Computed values

Mg2Rh [I4/mmm], r2SCAN structure | DFT-HSE06 | product ρλ of resistivity and mean free path (constant mean free path, along a) 15.0 ×10⁻¹⁶ Ω m² | product ρλ of resistivity and mean free path (constant mean free path, along c) 10.5 ×10⁻¹⁶ Ω m² | product ρλ of resistivity and mean free path (constant mean free path, from the conductivity's mean over directions) 13.1 ×10⁻¹⁶ Ω m²
bare Ru(0001), band of the rock of NH2 bonded to N and Ru (mixed with the twist of NH2 bonded to N and Ru; one mode per cell) at the reacting site after the step N2H4 → NHNH2* + H* (N2H4 dissociates at a bond to H), 1.0 nm² cell | DFT-PBEsol (remark: not checked against measurements; the product may have lower forms) | infrared intensity (per cell, field normal to the surface) 0.0 km/mol
InEt3 adsorbed on amorphous InGaZnO4 with 6.9 OH per nm², coverage 0.86 per nm², intact | rev-vdW-DF2//r2SCAN+rVV10 (remark: not checked against measurements; one small patch, and a learned potential made the glass; the surface is metastable, as it has a lower form) | adsorption energy (negative if bound) -1.24 eV
a-Si3N4 with 4.3 NH2/nm² and 4.3 NH/nm², H2 adsorbed on a full inhibitor layer of HCOOH (bound by HCOOH + NH2* → CHO2* + NH3; 4.3 per nm²), A = 1.16 nm², P = 10 Pa | transition-state theory on ωB97M-V//r2SCAN+rVV10 (remark: r2SCAN+rVV10 missed its lab check on layers' densities and losses; one patch of a glass that a learned potential made; the slab has a lower form) | log10 of the equilibrium fractional coverage by the intact molecule, ignoring reactions (250 °C) -7.6
the aqueous cleavage of the W-O bond of WO2(OH)-OWO2OH (a cluster model of WO3) by HF, 3 further explicit waters, etchant at 1 mol/L, a path on which the metal first binds the new group | ωB97M-V/SMD//B3LYP-D4 (remark: this method missed its lab check; the change with temperature is unreliable; the metal has fewer neighbors than in many solids, so may react far more easily than its film; the metal may hold too few waters; ωB97M-V's barriers on metals are below measured ones; forms with a further bridge, which can be much lower, were left out) | Gibbs energy barrier at 80 °C (largest rise from the reactants or any minimum reached first) 47.0 kJ/mol | log10 of the Eyring rate per bond in s⁻¹ (80 °C, 1 mol/L of etchant) 5.9
individual ruthenium atom adsorbed on the (0001) surface of cobalt under an equibiaxial compressive strain of 1.5% | transition-state theory on RPBE (remark: not checked against measurements) | rate per path of hopping in the easiest direction (25 °C) 2.6e+10 s⁻¹ | rate per path of hopping in the easiest direction (100 °C) 6.2e+10 s⁻¹
zinc-blende aluminum phosphide [F-43m], H_P, H relaxes away from the ideal site, net defect charge +2, phonon scattering by carriers not included | PBEsol (partly with r2SCAN force constants) + T-matrix and Boltzmann transport (remark: the same calculation in r2SCAN missed its lab check on dopants that give free carriers; the defect's scattering is probably a little low) | threshold defect concentration (lowering the lattice thermal conductivity at 300 K by 10%) 3.9e+18 cm⁻³ | threshold defect concentration (lowering the lattice thermal conductivity at 300 K by 50%) 5.6e+19 cm⁻³
the gas-phase reaction W(C2H4)(CO)5 → W(CO)5 + C2H4 | PBE0-D3(BJ) (remark: this method missed its lab check) | bond dissociation enthalpy at 298 K 142.6 kJ/mol | reaction entropy at 298 K and 1 bar 159 J/(mol K)
polar orthorhombic (Pca21) Hf0.5Zr0.5O2 with Ta on 3.12% of the cation sites and N on 1.56% of the anion sites, stress-free, one quasi-random Zr16Hf15TaO63N cell, single domain, axis 1 the long one and 3 along the polarization as counted from fluorite | DFT-HSE06 (remark: not checked against measurements) | piezoelectric constant e33 -1.34 C/m² | piezoelectric constant e31 -2.09 C/m² | piezoelectric constant e32 -1.65 C/m² | piezoelectric constant e15 -0.35 C/m² | piezoelectric constant e24 0.62 C/m²
monoclinic zirconia [P2_1/c], N_O, single-mode relaxation-time approximation at 300 K, 1×10²⁰ defects per cm³ of charge -1 on 3-coordinated O sites, excluding scattering by free carriers | HSE06 (partly with r2SCAN force constants) + T-matrix and Boltzmann transport (remark: the same calculation in r2SCAN missed its lab check on dopants that give free carriers; the defect's scattering is probably a little low; the host's anharmonic force constants fit less well than usual) | phonon frequency (below which 50% of the heat is carried) 2.8 THz | phonon mean free path (below which 50% of the heat is carried) 31 nm
the transition state of the gas-phase silylation GeCl4 + SiHCl3 → GeCl3SiCl3 + HCl, singlet path | ωB97X-D3(BJ) | magnitude of the imaginary frequency 1186 cm-1 | Cl-Si distance (additional bond between the two reactants) 3.40 Å | Cl-Si Mayer bond order (additional bond between the two reactants) 0.13 | Ge-H distance (additional bond between the two reactants) 1.78 Å | Ge-H Mayer bond order (additional bond between the two reactants) 0.23 | total Hirshfeld charge on the first reactant's atoms -0.14 e
GaN(0001) with every outermost Ga singly capped (OH:H2O = 3:1), following OH → Cl ligand exchange at 2.9 nm⁻², surface unit cell of 1.05 nm² | r2SCAN+rVV10 (remark: from a provisional projection; the polar slab has an unscreened field; the starting surface has a lower form) | mean ICOHP of the intact back bonds to N before the modification (surface Ga bonded to 1 Cl of the added atoms) -5.61 eV | mean ICOHP of the intact back bonds to N after the modification (surface Ga bonded to 1 Cl of the added atoms) -5.63 eV
OH-terminated amorphous HfO2 (6.7 OH nm⁻²), reaction Hf(NMe2)4 → HfC8H24N4(H)* (in which the surface's O-H bond parts, with what it took from the surface in brackets; Hf(NMe2)4 = tetrakis(dimethylamido)hafnium) at a full inhibitor layer of methoxytrimethylsilane (bound by SiMe3(OMe) + H* → SiC3H9* + CH4O; 2.5 per nm²), less one molecule per cell,, 1.19 nm² surface unit cell | optB88-vdW//r2SCAN+rVV10 (remark: not checked against measurements; from a constrained structure, not a true saddle; one patch of a glass that a learned potential made) | transition-state energy (relative to the separated reactants) -0.99 eV | activation barrier (from the adsorbed state) 0.27 eV | shift of the transition-state energy by the inhibitor (inhibited less uninhibited surface, each at its best site) 1.28 eV
gas-phase reaction e + SiH2(AsH3) → SiH(AsH3) + H⁺ + 2e | CCSD(T)//ωB97X-D3(BJ) (remark: not checked against measurements) | thermochemical threshold energy at 0 K 16.81 eV
Zn-Ti co-doped wurtzite Al0.67Sc0.33N with 4.17% Zn and 4.17% Ti on the cation sites, unstressed, disorder represented by a single Al28Sc16Ti2Zn2N48 quasirandom cell | r2SCAN+rVV10 (remark: this method missed its lab check) | optical permittivity perpendicular to c 5.21 | optical permittivity along c 5.54
neutral Cl atom interacting with a neutral Sr atom in vacuum, lowest-energy electronic solution found, vs. two non-interacting atoms | scalar-relativistic LDA (remark: not checked against measurements) | interaction energy (1.1 Å apart) 83.69 eV | interaction energy (1.2 Å apart) 56.28 eV | interaction energy (1.3 Å apart) 38.15 eV | interaction energy (1.4 Å apart) 25.80 eV | interaction energy (1.5 Å apart) 16.66 eV | interaction energy (1.6 Å apart) 10.05 eV
wurtzite AlN with B on 8.33% of the cation sites and Lu on 8.33% of the cation sites, stress-free, one quasi-random Al40B4Lu4N48 cell | DFT-PBEsol | longitudinal sound speed along c at open circuit 9.16 km/s
a free-standing (011) film of 8 cation layers cut from polar orthorhombic (Pca21) Hf0.5Zr0.5O2, polar axis c, Hf and Zr in alternate planes, 1×2 cell, with 1 × (O²⁻ added on the positive face and O²⁻ taken off on the negative face) per 75 Å² cell | r2SCAN+rVV10 (remark: not checked against measurements) | spacing between cation layers 1 and 2 (counted from the polarization's positive face) 1.481 Å | spacing between cation layers 2 and 3 (counted from the polarization's positive face) 1.884 Å | spacing between cation layers 3 and 4 (counted from the polarization's positive face) 1.735 Å | spacing between cation layers 4 and 5 (counted from the polarization's positive face) 1.818 Å | spacing between cation layers 5 and 6 (counted from the polarization's positive face) 1.743 Å | spacing between cation layers 6 and 7 (counted from the polarization's positive face) 1.885 Å
atomic Cl adsorbed on bare hexagonal La2O3(0001), adsorbate density 0.83 nm^-2 | r2SCAN+rVV10 | shortest bond from adsorbate Cl to surface La 2.98 Å
P4mm BaTiO3(001) slab between two SrO-terminated SrRuO3(001) electrodes held at the same potential, 9 cation planes thick, ending in TiO2, cubic perovskite SrRuO3 strained to fit the film, abrupt single-domain model, polarity named as it started, planes counted from the interface that the polarization points away from | r2SCAN+rVV10 (remark: not checked against measurements; the film lost most of its polarization as it relaxed) | density of states at the Fermi level in cation plane 7 0.0035 per eV per cation | density of states at the Fermi level in cation plane 8 0.0014 per eV per cation | density of states at the Fermi level in cation plane 9 0.054 per eV per cation
OH-terminated α-cristobalite SiO2(101) bearing 4.9 single Si–OH groups per square nanometer, N atom (in C9H16HfN2; bonded to 2 C and Hf; accepting an H bond from O) of the adsorbed product of the step O-Hf(C5H5)(NMe2)2* + H → O-Hf(C5H5)(NMe2)(NMeCH2)* + H2 (earlier: HfCp(NMe2)3 binds at O-H and loses NMe2 as HNMe2), 0.61 nm⁻² coverage | r2SCAN+rVV10 (remark: the product may have lower forms) | bond length N-C 1.46 Å | bond length N-Hf 2.10 Å | hydrogen-bond length from H to its acceptor (accepted from O) 1.65 Å | height above the adsorbate-free surface's top heavy atom 2.0 Å
gas-phase reaction SbH2(NHtBu) → SbH2 + NHtBu | a collision-limit estimate on ωB97M(2)//PBE0-D3(BJ) (remark: not checked against measurements) | log10 of an upper bound on the high-pressure rate constant in s⁻¹ (200 °C) -7.4 | log10 of an upper bound on the high-pressure rate constant in s⁻¹ (300 °C) -2.9 | log10 of an upper bound on the high-pressure rate constant in s⁻¹ (400 °C) 0.3
the third transition state in the aqueous cleavage of the Ge-Si bond of Ge(SiH3)(OH)2-SiH3 (a cluster model of SiGe) by HF2⁻, 1 further explicit water, etchant at 1 mol/L, associative path; at this point: 3 H transfers | B3LYP-D4/C-PCM | Ge-Si distance (bond to the leaving group) 4.083 Å | magnitude of the imaginary frequency 1071 cm-1
gaseous PEt2, name: diethylphosphorus | binary-encounter-Bethe (BEB) theory on Hartree-Fock orbitals with an ωB97M-V threshold (remark: not checked against measurements) | peak total electron-impact ionization cross section 14.9 Å² | electron energy at the peak of the ionization cross section 69 eV